- NaFe2(SO3)2(OH)·H2O (P-1): r2SCAN+U+rVV10 elastic stiffness C44 17.8 GPa, elastic stiffness C55 20.9 GPa, elastic stiffness C66 26.3 GPa, elastic stiffness C14 -11.4 GPa, elastic stiffness C15 5.7 GPa, elastic stiffness C16 6.1 GPa
- La3Pd3Al8 (C2/m): r2SCAN elastic stiffness C11 162 GPa, elastic stiffness C12 57.6 GPa, elastic stiffness C13 39.3 GPa, elastic stiffness C22 167 GPa, elastic stiffness C23 65.5 GPa, elastic stiffness C33 156 GPa